First-principles data

Q: What does r2SCAN+D3(BJ) give for Hf$_2$S$_5$SeZr (No. 156) (+1.5% biaxial strain in the (0001) plane)?
A: The calculated smallest direct gap is 1.452 eV.